Simulation summary

According to r²SCAN, La₂Pd₅Zn₁₂ (#166) has a V_zz at the La nucleus of 0.43 ×10²¹ V/m², an asymmetry parameter η of the La EFG tensor of 0.00, an absolute value of the nuclear quadrupole coupling constant of lanthanum of 2.15 MHz and a highest NQR transition frequency for La of 0.460 MHz.